## (101)-oriented alpha-cristobalite SiO2 with 4.9 Q3 Si-OH surface sites per nm², band of the antisymmetric Si-O stretch of O bonded to Mg and two Si (one mode per cell) at the reacting site after the step Mg-O-H* + HfCl4 → Mg-O-HfCl3* + HCl (earlier: MgCp2 binds at O-H and loses Cp as CpH, then H2O replaces the grafted group's Cp with OH, releasing CpH), 1.6 nm² per periodic cell
rev-vdW-DF2 results
remark: such values missed their lab check in r2SCAN+rVV10; the product may have lower forms
harmonic wavenumber: 973 cm-1